{"formula": "N dangling bond (backed by two Si) with Se in place of the N near the interface of nitrided SiO2 on Si(001)", "case": "2.0 Å into the amorphous SiO2 from interface 2", "xc": "HSE06", "remark": "one site in one model; shallow levels aren't counted", "stable charge across the gap of Si [e]": 0.00}
{"formula": "twofold-coordinated N with a dangling bond (bonded to two Si) near the Si4O5N2/Si(001) interface", "case": "3.7 Å into the amorphous Si4O5N2 from interface 2", "xc": "r2SCAN", "remark": "one site in one model; shallow levels aren't counted", "stable charge across the gap of Si [e]": -1}
{"formula": "an O vacancy near the interface of HfO2/SiO2 on Si(001)", "case": "2.2 Å into the amorphous SiO2 from interface 1, the upper (001) face of Si against SiO2, at a site bonded to 2 Si", "xc": "TASK", "remark": "one site in one model; shallow levels aren't counted", "stable charge across the gap of Si [e]": 0.00}